First-principles data

compound & symmetry & case & method & remark & surface formation energy [J/m2] \\
\hline
orthorhombic Sr$_{3}$Mg$_{2}$Au$_{3}$Sn (010) surface & Amm2 & thickness t = 20.2 Å & WC & doubtful: it includes the strain energy of another functional's geometry & 1.05 \\